Simulation summary

chalcopyrite MgSnP2 was studied in DFT (PBEsol) (remark: without LO-TO splitting), where its highest zone-center phonon frequency equals 359 cm⁻¹.